r²SCAN+rVV10 gives triclinic BiMnO(AsO4) (space group #2) a ΔEf of -1.64 eV/atom.

r²SCAN+rVV10 predicts that hexagonal RbZnP (space group #194) has a net spin moment of 0.00 μB per atom.

DFT-r2SCAN gives rhombohedral KIrS2 (space group #166) a computed E_gap of 1.49 eV.

r²SCAN+rVV10 with independent particles and HSE06's gap, where absorption reaches 1 per μm predicts that tetragonal PbF4 (space group #141) (gap: HSE06, wavelength: 589, thickness: 500) has an absorption onset (α = 1 μm⁻¹) of 3.58 eV.